Simulation summary

MoO3 (100) (Pnma) on a WS2 (0001) (P6_3/mmc) substrate; r²SCAN+rVV10 with HSE06 band edges; hole barrier from the film into the substrate: -2.36 eV; electron barrier from the substrate into the film: -0.664 eV
BaBiO3 (111) (C2/m) on a RbErS2 (10-14) (R-3m) substrate; r²SCAN+rVV10 with HSE06 band edges (remark: 4f levels left out); hole barrier from the film into the substrate: -0.0393 eV; electron barrier from the substrate into the film: -2.61 eV
TiO2 (112) (I4_1/amd) on a MgIn2S4 (100) (Fd-3m) substrate; r²SCAN+rVV10 with HSE06 band edges; hole barrier from the film into the substrate: -1.28 eV; electron barrier from the substrate into the film: -0.414 eV
Fm-3m CaF2(110) on P-4m2 Si3Ge(112) [diamond structure (110)]; r²SCAN+rVV10 with HSE06 band edges; hole barrier from the film into the substrate: -6.83 eV; electron barrier from the substrate into the film: 1.84 eV
F-43m AlP(110) on P213 RuSi(110); r²SCAN+rVV10 with HSE06 band edges; hole barrier from the film into the substrate: -1.27 eV; electron barrier from the substrate into the film: 0.302 eV
Ba5Sb4 (001) (Cmce) on a BaSe (100) (Fm-3m) substrate, lattice match 2; r²SCAN+rVV10 with HSE06 band edges; hole barrier from the film into the substrate: 1.59 eV; electron barrier from the substrate into the film: -0.359 eV
P21/c TlAsS2(001) on F-43m InP(100); r²SCAN+rVV10 with HSE06 band edges; hole barrier from the film into the substrate: -0.814 eV; electron barrier from the substrate into the film: -0.0400 eV
CaHBr (001) (P4/nmm) on a KNbO3 (010) (Amm2) substrate; r²SCAN+rVV10 with HSE06 band edges; hole barrier from the film into the substrate: 1.74 eV; electron barrier from the substrate into the film: 3.61 eV
Ba2TiO4 (001) (P2_1/c) on a BaSe3 (100) (P-42_1m) substrate; r²SCAN+rVV10 with HSE06 band edges; hole barrier from the film into the substrate: -1.84 eV; electron barrier from the substrate into the film: 2.07 eV
Na2Te (111) (Fm-3m) on a SrO (100) (Fm-3m) substrate; r²SCAN+rVV10 with HSE06 band edges; hole barrier from the film into the substrate: 0.558 eV; electron barrier from the substrate into the film: -1.50 eV
I-42d MgGeAs2(001) on Fm-3m BaO(100); r²SCAN+rVV10 with HSE06 band edges; hole barrier from the film into the substrate: 1.37 eV; electron barrier from the substrate into the film: -0.343 eV
Ge (110) (Fd-3m) on a Li3Sb (110) (Fm-3m) substrate; r²SCAN+rVV10 with HSE06 band edges; hole barrier from the film into the substrate: 0.548 eV; electron barrier from the substrate into the film: 0.190 eV
Cc Cu2SiS3(010) on Fd-3m Si(100); r²SCAN+rVV10 with HSE06 band edges; hole barrier from the film into the substrate: -0.261 eV; electron barrier from the substrate into the film: 1.13 eV
Na2HgO2 (001) (I4/mmm) on a TiO2 (100) (P4_2/mnm) substrate; r²SCAN+rVV10 with HSE06 band edges; hole barrier from the film into the substrate: 2.18 eV; electron barrier from the substrate into the film: 1.60 eV
BaZnO2 (0001) (P3_121) on a Cu3AsS4 (110) (Pmn2_1) substrate; r²SCAN+rVV10 with HSE06 band edges; hole barrier from the film into the substrate: -0.821 eV; electron barrier from the substrate into the film: 2.19 eV
Ba2In2O5 (100) (Ima2) on a MgO (100) (Fm-3m) substrate; r²SCAN+rVV10 with HSE06 band edges; hole barrier from the film into the substrate: 2.49 eV; electron barrier from the substrate into the film: -2.03 eV